Computed values

Al substituting for Mo at the coincidence interface of tetragonal MoSi2(110) with Ru(0001), substituting on the most open Mo site, one solute atom per 1.24 nm², matched at 7:19 surface cells, rotated by 4.2°, Ru strained by 1.6% and 1.3%; r2SCAN (remark: not checked against measurements; an idealized interface, with no sites tried inside the Ru; a lower structure may exist; a lower, rearranged form isn't counted); segregation energy from substitutional solution in the MoSi2 bulk (negative when the solute is bound): -2.36 eV
Cl-for-Mo substitution at the coincidence interface of TiN(001) on tetragonal MoSi2(110), substituting for Mo 0.7 Å from the interface plane, one solute atom per 1.06 nm², matched at 6:12 surface cells, rotated by 1.7°, TiN strained by 2.7% and -3.8%; r2SCAN (remark: not checked against measurements; an idealized interface, with no sites tried inside the TiN; the solute relaxes over 1 Å off that site); segregation energy from substitutional solution in the MoSi2 bulk (negative when the solute is bound): -2.89 eV
Cu in place of Mo at the CSL interface of tetragonal MoSi2(110) with β-Si3N4(0001), one solute atom per 0.53 nm², matched at 3:1 surface cells, rotated by 29.9°, Si3N4 strained by 3.1% and 2.8%; RPBE (remark: not checked against measurements; an idealized interface, with no sites tried inside the Si3N4); impurity segregation energy at the most favourable site with respect to a substitutional lattice site in bulk MoSi2 (negative = exothermic): -3.08 eV
tetragonal MoSi2(110) ∥ α-quartz SiO2(0001) (O-terminated) coincidence interface with S on an Si site, substituting on the most open Si site, one solute atom per 1.59 nm², matched at 9:7 surface cells, rotated by 19°, SiO2 strained by 4.4% and 4%; r2SCAN (remark: not checked against measurements; an idealized interface, with no sites tried inside the SiO2; the partner has distorted); segregation energy from substitutional solution in the MoSi2 bulk (negative when the solute is bound): -2.45 eV
Al on Mo at the coincident-site interface of tetragonal MoSi2 (110) and bcc Ta (110), substituting on the most compressed Mo site, one solute atom per 1.06 nm², matched at 3:7 surface cells, rotated by 24.7°, Ta strained by 1.4% and -3.1%; r2SCAN (remark: not checked against measurements; an idealized interface, with no sites tried inside the Ta); segregation energy from substitutional solution in the MoSi2 bulk (negative when the solute is bound): -0.53 eV
As substituting for Si at the tetragonal MoSi2(110)/Ta-terminated WC-type TaN(0001) coincidence interface, one solute atom per 0.71 nm², matched at 4:9 surface cells, rotated by 0.1°, TaN strained by 2.8% and 2.5%; RPBE (remark: not checked against measurements; an idealized interface, with no sites tried inside the TaN); impurity segregation energy at the most favourable site with respect to a substitutional lattice site in bulk MoSi2 (negative = exothermic): -0.16 eV